Calculated properties

Within DFT (PBEsol), LiCuO (I4/mmm) (remark: without LO-TO splitting) is found to have a highest-frequency Γ mode without LO–TO splitting of 614 cm-1. Within DFT (r2SCAN), In2AlGaB2N6 (P1) (at 4.5 GPa) is found to have an atomic volume of 10.9 Å^3/atom. Within PET-MAD-S 1.6 (machine-learned potential), In4AlP3N2 (Cm) is found to have a Hill shear modulus of 42.55 GPa, a VRH Young's modulus of 110.2 GPa, a Γ-point frequency of the computational cell's topmost phonon branch of 661.5 cm-1, a formation energy referenced to the Imm2 phases of In4AlP5 and In4AlN5 of 108.2 meV per atom, a Poisson's ratio νH in the Hill approximation of 0.295 and an empirical-model Hv of 6.425 GPa. SrSn4Se5 (Immm) was studied in optB88-vdW (remark: doubtful: it includes the strain energy of another functional's geometry), where its formation energy equals -0.78 eV/atom. CdMg2S2O (Cm) was studied in DFT (PBEsol), where its atomic volume equals 19.1 Å^3/atom. Ga5Al2P3Sb4 (R3m) (-1.5% biaxial strain in the (0001) plane) was studied in AM05, where its calculated band gap equals 0.00 eV. aluminium monoxycarbide (P-4m2) ((001) biaxial strain, ε = +1%) was studied in DFT (r2SCAN), where its cell length a equals 3.305 angstrom, its unit cell dimension c equals 4.074 angstrom, its mass density equals 3.058 g cm⁻³, its ⟨dNN⟩ equals 1.931 angstrom, its shortest O–neighbor distance in the first coordination shell equals 1.962 angstrom and its first-shell O bond distance (max.) equals 1.962 angstrom. In the lab, unstrained Al2CO (wurtzite type, P63mc) shows a density of 3.09 g/cm³ (X-ray density, x-ray diffraction). stannite-type Cu2CdSnTe4 (uniaxial strain ∥ [100]: +0.75%) was studied in DFT (r2SCAN), where its calculated smallest valence-to-conduction band gap at the same k-point equals 0.145 eV. Rb2InBr5 (P4/mmm) was studied in SevenNet-l3i5 (machine-learned potential), where its atomic volume equals 41.6 Å^3/atom. Within DFT (PBEsol), KBaSb (F-43m) is found to have a formation energy of -0.76 eV/atom. weberite-type La3TaO7 (uniaxial strain ∥ [100]: +0.5%) was studied in DFT (r2SCAN), where its energy relative to the unstrained structure equals 0.212 meV per atom and its uniaxial normal stress (compression negative) equals 0.900 GPa. KRb3Sr4Bi2As2 (Imm2) was studied in r²SCAN+SOC, where its calculated band gap equals 0.92 eV. Within DFT-LDA, Sc2Si3Ge (R-3m) is found to have a formation energy of -0.32 eV/atom. LaIr (C2/m) was studied in hybrid DFT (HSE06), where its electronic density of states near the Fermi level (within about 0.4 eV) equals 0.612 states/eV per atom. Within DFT (PBEsol), Y3Ag4InS8 (C2/m) (remark: without LO-TO splitting) is found to have a highest-frequency Γ mode without LO–TO splitting of 373 cm-1. Within BEEF-vdW, alpha-TiPd ((100) biaxial strain, ε = +2.4%) is found to have an electronic density of states near the Fermi level (within about 0.2 eV) of 1.395 states/eV per atom, an average electron speed at the Fermi level of 2.529 10⁵ m/s, an energy relative to the unstrained structure of 11.28 meV per atom and a mean in-plane stress σ∥ (positive = tensile) of 4.717 GPa. NaCdPO4 (I-4) was studied in DFT (r2SCAN), where its cell length a equals 5.319 angstrom, its unit cell dimension c equals 7.623 angstrom, its mass density equals 3.548 g cm⁻³, its ⟨dNN⟩ equals 1.741 angstrom, its shortest Na–neighbor distance in the first coordination shell equals 2.288 angstrom and its first-shell Na bond distance (max.) equals 2.288 angstrom. Within DFT (r2SCAN), Sr4N2HBr (R-3m) is found to have an atomic volume of 22.1 Å^3/atom. Mg2Cd2Hg2TeS5 (C2) (uniaxial strain ∥ [010]: -1.5%) was studied in hybrid DFT (HSE06) (remark: without LO-TO splitting), where its highest-frequency Γ mode without LO–TO splitting equals 336 cm-1. TaTiC2 (Pmmn) was studied in hybrid DFT (HSE06) (remark: doubtful: it includes the strain energy of another functional's geometry), where its formation energy equals -0.94 eV/atom. Within vdW-DF2, SnZnSe2 (P63mc) is found to have an atomic volume of 32.1 Å^3/atom. Hf2CuIn (P4/mmm) was studied in rSCAN, where its atomic volume equals 18.8 Å^3/atom. InAl2P3 (I-4m2) (uniaxial strain ∥ [001]: +3%) was studied in PET-OMat-S (machine-learned potential), where its lattice thermal conductivity at 300 K, averaged over x, y and z equals 28.98 W/m·K, its κph(300 K) perpendicular to the c axis equals 33.96 W/m·K and its mean phonon thermal conductivity κph at 300 K, excluding phonon-isotope scattering equals 29.04 W/m·K. BaAuGe (P-6m2) was studied in DFT (r2SCAN), where its cell length a equals 4.467 angstrom, its unit cell dimension c equals 4.897 angstrom, its mass density equals 7.984 g cm⁻³ and its ⟨dNN⟩ equals 2.905 angstrom.